## Sr2WAgO6 (C2/m), +1.2% uniaxial strain along [001]
TM results
density of states N(E) averaged over approximately E_F ± 0.2 eV: 0.302 states/eV per atom